A Zn atom (neighbours O at 1.85, 1.86 and 1.94 Å; H at 1.75 Å; nearest metal In at 3.08 Å; 1.75 Å from the defect) at interstitial H (charge 0; as H on metal; nearest metals Zn at 1.8 Å, In at 2.2 Å, In at 2.8 Å, In at 3.0 Å and Zn at 3.1 Å) in a-InZnO (In:Zn = 5:1) was studied in DFT (r2SCAN) (remark: a learned potential made the glass; the structure isn't a minimum in HSE06; the isotropic part lacks core polarization; this form is never the stable one in HSE06), where its isotropic ⁶⁷Zn hyperfine coupling equals -59.6 MHz, its principal ⁶⁷Zn hyperfine value (smallest in size) equals -45.3 MHz, its principal ⁶⁷Zn hyperfine value (middle in size) equals -55.2 MHz and its principal ⁶⁷Zn hyperfine value (largest in size) equals -78.2 MHz.
Within RPBE + harmonic transition-state theory on rescaled rev-vdW-DF2 geometries and vibrations, O out-diffusion at Sc-terminated ScSi(010) (cell axes with c < a < b, adsorbed O at 10.3 nm⁻² (6/cell), least-bound atom only, rest left on the surface, outward from its best site 2.15–4.3 Å into the slab to its best site in the top 2.15 Å) (remark: not checked against measurements; a whole plane shifted sideways, so it may depend on the slab's size; the saddle leads to a state with a displaced host atom) is found to have a log10 of the rate constant in s⁻¹ (200 °C) of 6.0, a log10 of the rate constant in s⁻¹ (300 °C) of 7.2 and a log10 of the rate constant in s⁻¹ (400 °C) of 8.0.